DFT results

Compound	Space group	System	Method	Remark	Substitution energy [eV]
NiTi4C2	Cmcm, No. 63	Fe_{Ni}, 1 in every 6 substituted	r²SCAN+rVV10	-	1.04
AgPd3S4	P42/m, No. 84	N_{S}, 1 in every 16 substituted	r²SCAN	doubtful	3.25
Sn2Ge2Si3	Cm, No. 8	B_{Si} (site 4 of 6), 1 in every 18 substituted	PET-OMAD-S+D3(BJ) (machine-learned potential)	-	0.87
Co3Si	P63/mmc, No. 194	Rh_{Co}, 1 in every 18 substituted	PET-OMat-S (machine-learned potential)	-	0.01